1. bare Ru(0001) slab, tricarbonyl(trimethylenemethane)ruthenium adsorbed on a full inhibitor layer of pinacolborane (bound by HBpin → BC6H12O2* + ½ H2; 2.5 per nm²), less one molecule per cell,, cell footprint 1.57 nm²: rev-vdW-DF2//r2SCAN+rVV10 (remark: not checked against measurements) molecular adsorption energy, E(surface + molecule) − E(surface) − E(molecule) -3.43 eV
2. Si(100)-(2×1), with one H on each dimer atom, H2 adsorbed on a full inhibitor layer of butylphosphonic acid (bound by BuPO3H2 + H* → PC4H10O3* + H2; 5.1 per nm²), 1.18 nm² cell, gas at 10 Pa: transition-state theory on rev-vdW-DF2//r2SCAN+rVV10 (remark: r2SCAN+rVV10 missed its lab check on layers' densities and losses) common logarithm of the fraction of sites occupied by the intact molecule at equilibrium at 250 °C, disregarding reactions -7.1
3. clean TiN(100), reaction [C2H5S]* + Ru(EtCp)2 → EtCp* + [C2H5S]Ru(EtCp) (Ru(EtCp)2 = bis(ethylcyclopentadienyl)ruthenium) at a full inhibitor layer of diethyl disulfide (bound by Et2S2 → 2 C2H5S*; 2.8 per nm²), less one molecule per cell,, in-plane cell area 1.78 nm², pressure of the gas 10 Pa: transition-state theory on optB88-vdW//r2SCAN+rVV10 (remark: not checked against measurements; from a constrained structure, not a true saddle; the constraint may raise the top; with estimated vibrations) log10[k(250 °C)/s⁻¹] for the adsorbed precursor state reacting -10.5
4. bare Mo(110) slab, tris(tert-butoxy)(hydroxy)silane adsorbed on a full inhibitor layer of butanethiol (bound by BuSH → C4H9S* + ½ H2; 5.9 per nm²), less one molecule per cell,, in-plane cell area 1.54 nm², pressure of the gas 10 Pa: transition-state theory on r2SCAN+rVV10 (remark: not checked against measurements; with estimated vibrations) common logarithm of the fraction of sites occupied by the intact molecule at equilibrium at 250 °C, disregarding reactions -9.2
5. amorphous HfO2 with 6.7 OH/nm², bis(ethylbenzene)molybdenum adsorbed, cell footprint 1.19 nm²: optB88-vdW//r2SCAN+rVV10 (remark: not checked against measurements; crowded by its periodic images; one patch of a glass that a learned potential made) molecular adsorption energy, E(surface + molecule) − E(surface) − E(molecule) -1.52 eV
6. amorphous Si3N4 with 4.3 F and 4.3 NH per nm², reaction N-H* + Ru(EtCp)2 → N-Ru(EtCp)* + EtCpH (Ru(EtCp)2 = bis(ethylcyclopentadienyl)ruthenium), 1.16 nm² cell: r2SCAN+rVV10 (remark: this method missed its lab check on barriers; its edge-sharing tetrahedra may be unusually reactive; one patch of a glass that a learned potential made; the slab has a lower form) ΔE‡ relative to the separated reactants 1.68 eV
7. bare W(110) slab, reaction HfCl4 → HfCl3* + Cl* at a full inhibitor layer of phenylphosphonic acid (bound by PhPO3H2 → PC6H6O3* + ½ H2; 2.0 per nm²), cell footprint 1.48 nm²: rev-vdW-DF2//r2SCAN+rVV10 (remark: not checked against measurements) ΔE‡ relative to the separated reactants -0.47 eV, ΔE‡ (from the adsorbed state) 0.67 eV, increase in TS energy caused by the inhibitor, relative to the uninhibited surface, each at its best site 2.15 eV, reaction energy from the separated reactants to the adsorbed products -0.91 eV
8. amorphous MoO3 with 4.1 OH per nm² (a model of molybdenum's native oxide), reaction C6H11O* + H2 → C6H12O + H* at a full inhibitor layer of 3-hexyne (bound by hexyne + H* → C6H11*; 2.7 per nm²), 1.46 nm² cell, gas at 10 Pa: transition-state theory on optB88-vdW//r2SCAN+rVV10 (remark: r2SCAN+rVV10 missed its lab check on layers' densities and losses; one patch of a glass that a learned potential made; the loss may only thin the layer; with estimated vibrations) log10(net TOF / s⁻¹) at 150 °C, without competing reactions -23.1, log10(net TOF / s⁻¹) at 250 °C, without competing reactions -18.0, log10(net TOF / s⁻¹) at 350 °C, without competing reactions -14.6, log10(net TOF / s⁻¹) at 450 °C, without competing reactions -12.1
9. dried amorphous SiO2 surface exposing strained Si sites (free OH density 1.4 nm⁻²), bis(ethylcyclopentadienyl)ruthenium adsorbed on a full inhibitor layer of butanethiol (bound by BuSH → C4H9S* + H*; 0.7 per nm²), cell footprint 1.45 nm²: optB88-vdW//r2SCAN+rVV10 (remark: not checked against measurements; one patch of a glass that a learned potential made; the slab has a lower form) molecular adsorption energy, E(surface + molecule) − E(surface) − E(molecule) -1.14 eV
10. bare Cu(111), reaction SiMe2Cl2 → C2H5Cl2Si* + H* (by C-H scission; SiMe2Cl2 = dichlorodimethylsilane), 0.88 nm² cell: r2SCAN+rVV10 Bader charge of the reacting C atom at the transition state -1.02 e, Bader charge of the reacting H atom at the transition state -0.08 e
11. bare Co(0001) slab, reaction Ru(EtCp)2 → Ru(EtCp)* + EtCp* (Ru(EtCp)2 = bis(ethylcyclopentadienyl)ruthenium) at a full inhibitor layer of butylphosphonic acid (bound by BuPO3H2 → PC4H10O3* + ½ H2; 5.4 per nm²), less one molecule per cell,, in-plane cell area 1.47 nm², pressure of the gas 10 Pa: transition-state theory on rev-vdW-DF2//r2SCAN+rVV10 (remark: not checked against measurements; a surface atom is drawn up, over an unknown barrier; from a constrained structure, not a true saddle; the final products' energy is unknown; with estimated vibrations) log10(net TOF / s⁻¹) at 150 °C, without competing reactions -59.5, log10(net TOF / s⁻¹) at 250 °C, without competing reactions -48.4, log10(net TOF / s⁻¹) at 350 °C, without competing reactions -40.8
12. unpassivated a-Al2O3 slab without adsorbates, tricarbonyl(trimethylenemethane)ruthenium adsorbed on a full inhibitor layer of aniline (bound by aniline → C6H6N* + H*; 2.7 per nm²), in-plane cell area 1.11 nm², pressure of the gas 10 Pa: transition-state theory on r2SCAN+rVV10 (remark: not checked against measurements; one patch of a glass that a learned potential made; with estimated vibrations) common logarithm of the fraction of sites occupied by the intact molecule at equilibrium at 250 °C, disregarding reactions -5.0